substrate-free brookite-type TiO<sub>2</sub> film ((100) orientation, 6 cation layers), reference cell for hkl: 9.2 × 5.4 × 5.1 Å, adsorbate loading per face: 1 H<sub>2</sub>O per 28 Å² by r2SCAN+rVV10 (remark: not checked against measurements; these methods wrongly put other TiO2 phases below rutile) -> energy with respect to bulk rutile (P42/mnm) and gas-phase H<sub>2</sub>O at 0 K 135.3 meV per cation, E<sub>bulk</sub>(parent crystal) − E<sub>bulk</sub>(rutile, P42/mnm) -15.8 meV per cation